Computed values

an adlayer of CH3O on Rh(211), 1.07 nm² cell by optB88-vdW//rev-vdW-DF2 -> mean formation energy per adsorbate at 0.9 per nm², referenced to CH₄(g), H₂O(g) and H₂(g) 0.31 eV, mean formation energy per adsorbate at 3.7 per nm², referenced to CH₄(g), H₂O(g) and H₂(g) 0.44 eV, mean formation energy per adsorbate at 5.6 per nm², referenced to CH₄(g), H₂O(g) and H₂(g) 0.60 eV, mean formation energy per adsorbate at 7.5 per nm², referenced to CH₄(g), H₂O(g) and H₂(g) 0.71 eV, mean formation energy per adsorbate at 8.4 per nm², referenced to CH₄(g), H₂O(g) and H₂(g) 0.78 eV, mean formation energy per adsorbate at 9.4 per nm², referenced to CH₄(g), H₂O(g) and H₂(g) 0.89 eV
monoclinic hafnium oxide, hafnium self-interstitial, charge +1, spin 1/2, about C1 symmetry, nucleus: Hf with 7 O at 2.11 to 2.47 Å and 2 Hf at 2.56 to 2.72 Å, part of the defect and with the most spin by HSE06 -> atomic spin population (Voronoi partitioning) 0.346 electrons, integrated s spin density inside the atomic PAW sphere 0.006 electrons, p-orbital spin population in the atom's PAW sphere 0.010 electrons, d-orbital spin population in the atom's PAW sphere 0.252 electrons